First-principles data

AlAs, (001) film, about 8 Å thick by GGA-PBE => a-axis length 3.750 Å, mean nearest-neighbor separation 2.597 Å, vertical distance between the top and bottom atoms 5.505 Å
Mg2N6Si3Zn (#8) by GGA-PBE => a-axis length 5.344 Å, b-axis length 9.255 Å, lattice parameter c 5.604 Å, density ρ 3.567 g/cm^3, mean nearest-neighbor separation 1.790 Å, β (conventional cell) 108.6 deg
AsNbPTa (#7), oxygen on the arsenic site (OAs), dopant: O, 12.5% by r²SCAN => a-axis length 4.767 Å, b-axis length 4.757 Å, lattice parameter c 6.226 Å, average of the 6 shortest interatomic distances from the doping site 2.477 Å, volume change per atom -2.059 %
NiAs-type titanium monoarsenide, chromium on the titanium site (CrTi), doped at 1 in 18, biaxially strained by -0.8% in the (0001) plane by GGA-PBEsol => a-axis length 3.583 Å, lattice parameter c 6.089 Å, average of the 6 shortest interatomic distances from the doping site 2.523 Å, volume change per atom -0.390 %
Cd3Hg2Se2Te3 (#160), phosphorus on the tellurium site (PTe) (next to 3 Cd and 1 Hg), dopant: P, 11.1% by r²SCAN => a-axis length 4.489 Å, lattice parameter c 55.12 Å, average of the 4 shortest interatomic distances from the doping site 2.488 Å, volume change per atom -2.545 %
Ge2Si (#12), manganese on the silicon site (MnSi) (next to 4 Ge), dopant: Mn, 12.5% by r²SCAN => a-axis length 20.54 Å, b-axis length 3.971 Å, lattice parameter c 6.860 Å, average of the 4 shortest interatomic distances from the doping site 2.443 Å, volume change per atom 0.896 %
AlB8GaLu2 (#38) by r²SCAN => a-axis length 3.557 Å, b-axis length 9.244 Å, lattice parameter c 7.257 Å
GeLi2S4Sr (#121), gallium on the germanium site (GaGe), doped at 1 in 4, biaxially strained by +0.8% in the (001) plane by LDA => a-axis length 6.505 Å, lattice parameter c 7.477 Å, average of the 4 shortest interatomic distances from the doping site 2.265 Å, volume change per atom -0.476 %
MgO2Zn (#160) by r²SCAN => a-axis length 3.225 Å, lattice parameter c 31.50 Å, density ρ 4.272 g/cm^3, mean nearest-neighbor separation 1.969 Å, minimum nearest-neighbour distance 1.963 Å
S3SeSn2 (#164) by r2SCAN+D3(BJ) => a-axis length 7.398 Å, lattice parameter c 6.043 Å, density ρ 4.783 g/cm^3, mean nearest-neighbor separation 2.597 Å, mean bond length at the Sn site for 6-fold coordination 2.605 Å
hcp Zn (P63/mmc), Cd substituting for Zn, 2.78% Cd by GGA-PBE => a-axis length 2.639 Å, lattice parameter c 5.110 Å, average of the 12 shortest interatomic distances from the doping site 2.868 Å, volume change per atom 2.895 %
Hg2SeTe (#26) by GGA-PBEsol => a-axis length 4.476 Å, b-axis length 7.731 Å, lattice parameter c 7.330 Å, density ρ 7.957 g/cm^3, mean nearest-neighbor separation 2.706 Å, minimum nearest-neighbour distance 2.668 Å